Calculated properties

KNa7B4O10 in P1, #1 | MACE-MPA-0 (machine-learned potential) | formation energy -2.2 eV per atom